First-principles data

At the r2SCAN level, Y2Ag7 (Cmcm) shows an avg. Bader charge (Y) of 1.70 e and an avg. Bader charge (Ag) of -0.49 e. At the r2SCAN level, F<sub>7</sub>HfLa (No. 4) shows a La 5d electron count per atom (filled states) of 0.8, a lanthanum 5d band centre (filled states only, valence band top at zero) of -2.02 eV, a La 4f electron count per atom (filled states) of 0.2, a lanthanum 4f band centre (filled states only, valence band top at zero) of -1.26 eV, a Hf 5d electron count per atom (filled states) of 1.4 and a hafnium 5d band centre (filled states only, valence band top at zero) of -2.52 eV.